Calculated properties

r2SCAN gives Mo4FeCr7V2Ta2 in I-42m (remark: doubtful) an electronic DOS in a window of about ±0.4 eV centered on the Fermi energy of 0.772 states/eV per atom, a degree of spin polarisation around EF of -12.69 % and a largest atomic spin magnetic moment of 2.425 μB.
LDA gives RbBrI6 in R-3m an average electron effective mass of 0.21 m_e.